Computed values

Calculations on HfCpCl2 adsorbed on Hf/N-terminated HfN(100) with rev-vdW-DF2 yield a q_Bader(ads) of -0.52 e, an adsorption-induced work function change at a coverage of one adsorbate per 1.03 nm² of 0.25 eV and a highest-frequency harmonic mode of the adsorbate of 3148 1/cm.